Calculated properties

PBEsol gives Ca2GaSi (Amm2) an atomic volume of 24.5 Å³/atom.

r2SCAN gives Sc6AlGaO (F-43m) an atomic volume of 18.8 Å³/atom.

PET-OMat-S (machine-learned potential) gives NbCoNi3Ag (R3m) an atomic volume of 12.7 Å³/atom.

PET-OMAD-S (machine-learned potential) predicts that TiW2Al9 (Fmmm) has an atomic volume of 15.0 Å³/atom.

rVV10 gives Ta2MoS5Se (Cm) an atomic volume of 19.9 Å³/atom.

vdW-DF-cx gives BaSrZr2O6 (Imm2) an atomic volume of 14.4 Å³/atom.

r2SCAN+rVV10 gives Y3AsS2 (P-3m1) an atomic volume of 22.1 Å³/atom.

HSE06 gives ordered Rb0.5Li0.5Cl (P4/nmm) an atomic volume of 26.5 Å³/atom.

PBEsol gives Cs2SbOF5 (I4mm) an atomic volume of 21.6 Å³/atom.

PBEsol predicts that Ba2Sr2Au4As3P (C2) (remark: doubtful: it relaxed to a cell whose proportions differ from the given one's by over 8%) has an atomic volume of 25.2 Å³/atom.

r2SCAN gives Ir5Pt (P4/mmm) an atomic volume of 14.4 Å³/atom.

PET-OMat-S (machine-learned potential) gives Sc2Pd4Zn3 (C2/m) an atomic volume of 16.0 Å³/atom.

r2SCAN gives Pd4Mg3Al (Im-3m) an atomic volume of 15.2 Å³/atom.

PET-OMat-S (machine-learned potential) predicts that CrPd2Au (P4/mmm) has an atomic volume of 15.6 Å³/atom.

r2SCAN gives Hf6CuTe2 (P-62m) an atomic volume of 20.6 Å³/atom.

PBEsol predicts that Hg2AlGa3Se4 (Cm) has an atomic volume of 26.5 Å³/atom.